Calculated properties

When orthorhombic BaSnS<sub>2</sub> in Pmc2<sub>1</sub>, orthorhombic is calculated with r2SCAN+rVV10, the energy of formation is -1.52 eV per atom.